Q: What does DFT (r2SCAN) give for a (001)-oriented Ga5CrTi6 surface (Immm) (18.0 Å slab)?
A: The surface energy σ is 1.64 J m⁻².

Task: estimate the HISS+SOC result for the (001) surface of LiBaGaP2 (C2/m) (8.3 Å film).
Answer: computed minimum direct band gap 1.712 eV

Q: What does rev-vdW-DF2 give for a neutral Co-on-Ir antisite in TaIrCoAl (R3m) (32-atom cell)?
A: The computed energy gap between occupied and unoccupied states is 0.000 eV.

Q: What does PET-OMat-S (machine-learned potential) give for Mo2As3P (P1)?
A: The volume is 16.6 Å^3/atom.

Task: estimate the vdW-DF3-opt1 result for a neutral Al vacancy defect (Vac_Al) (site 4 of 7) in Al11Hf5 (P4mm) (cell size N_atoms = 32).
Answer: density of states within about 0.4 eV of the Fermi energy 0.402 states/eV per atom

Task: estimate the DFT-PBEsol result for a (100)-oriented SnCuPt4 surface (C2/m) (4.4 Å slab) (remark: doubtful).
Answer: density of states within about 0.2 eV of the Fermi energy 1.053 states/eV per atom

Q: What does DFT (r2SCAN) give for La2BiSbTe2 (P-4m2)?
A: The cell length a is 4.460 Å and the unit-cell parameter c is 9.749 Å.

Q: What does HISS give for Lu replacing Y (Lu_Y) in FeYC (P4_2/mmc) (1 out of 8)?
A: The density of states within about 0.4 eV of the Fermi energy is 0.215 states/eV per atom, the spin polarization P close to the Fermi level is 20.89 %, the total spin moment per cell is 23.04 μB and the max. atomic spin moment ms is 2.740 μB.

Q: What does MS1 give for a (001)-oriented scheelite NbLuO4 surface (I4_1/a) (5.4 Å slab)?
A: The conduction band minimum below the vacuum level is 2.83 eV.

Task: estimate the DFT-PBEsol result for F replacing O (F_O) (next to 2 Ti and 1 W) in TiWO4 (I-4m2) (dopant: F, 25%).
Answer: density of states within about 0.4 eV of the Fermi energy 0.302 states/eV per atom

Task: estimate the hybrid DFT (HSE06) result for V substituting for Nb in LiNbO2 (P63/mmc) (1 in 8).
Answer: computed widest DOS gap near the Fermi level EF 1.961 eV and computed energy gap between occupied and unoccupied states 1.961 eV

Q: What does DFT (r2SCAN) give for FeCo3Pt (P21/m)?
A: The total magnetic moment per atom is 1.77 Bohr magnetons per atom.

Q: What does BEEF-vdW give for a film, in (11-20) orientation, of NiBaF6 (slab thickness of about 11 Å)?
A: The conduction band minimum below the vacuum level is 7.68 eV.

Task: estimate the DD-r²SCANH result for S substituting for Cl in Rb2LiLuCl6 (Fm-3m) (1 in 24) (remark: doubtful).
Answer: computed widest DOS gap near the Fermi level EF 3.934 eV

Task: estimate the DFT (r2SCAN) result for a neutral O vacancy defect (Vac_O) in TlRbO (C2/m) (cell size N_atoms = 36).
Answer: computed widest DOS gap near the Fermi level EF 1.011 eV and computed energy gap between occupied and unoccupied states 0.687 eV

Task: estimate the hybrid DFT (HSE06) result for a (100)-oriented VNb5 surface (C2/m) (9.7 Å slab).
Answer: computed band-gap energy 0.00 eV